{"formula": "gas-phase ion-pair formation e⁻ + Pt(MeCp)Me2(NH2) → PtMe2(NH2)⁺ + MeCp⁻ + e⁻", "xc": "ωB97M-V//ωB97X-D3(BJ)", "remark": "not checked against measurements", "thermodynamic threshold (T = 0 K) [eV]": 8.33}
{"formula": "gas-phase dissociative ionization e⁻ + MgCp(iPr) → Mg(iPr)⁺ + Cp + 2 e⁻", "xc": "CCSD(T)//ωB97X-D3(BJ)", "remark": "not checked against measurements", "thermodynamic threshold (T = 0 K) [eV]": 9.94}
{"formula": "gas-phase dissociative electron attachment e⁻ + Rh(NMe2)2 → Rh(NMe2) + NMe2⁻", "xc": "CCSD(T)//ωB97X-D3(BJ)", "remark": "not checked against measurements", "thermodynamic threshold (T = 0 K) [eV]": 2.47}
{"formula": "gas-phase dissociative ionization e⁻ + MgCl(SMe) → MgCl + SMe⁺ (rearranged) + 2 e⁻", "xc": "CCSD(T)//ωB97X-D3(BJ)", "remark": "not checked against measurements", "thermodynamic threshold (T = 0 K) [eV]": 11.08}